DFT results

Calculations on the reaction Mo((CH3)3CN)2Cl2(g) + 2 SiH(CH3)3(g) → Mo(s) + 2 SiCl(CH3)3(g) + 2 CH3C(CH2)CH3(g) + 2 H2(g) + N2(g) with RPBE//rev-vdW-DF2 (remark: this method missed its lab check, putting depositions too far uphill) yield an electronic reaction energy of 0.34 eV, a reaction free energy with each gas at 1 bar (200 °C) of -2.79 eV, a reaction free energy with each gas at 1 bar (300 °C) of -3.35 eV and a reaction free energy with each gas at 1 bar (400 °C) of -3.91 eV.
Calculations on the reaction RuCl2(CO)3(g) + CH3OH(g) → Ru(s) + HCHO(g) + 3 CO(g) + 2 HCl(g) with RPBE//rev-vdW-DF2 (remark: this method missed its lab check, putting depositions too far uphill) yield an electronic reaction energy of 3.14 eV, a reaction free energy with each gas at 1 bar (200 °C) of 0.12 eV, a reaction free energy with each gas at 1 bar (300 °C) of -0.41 eV and a reaction free energy with each gas at 1 bar (400 °C) of -0.95 eV.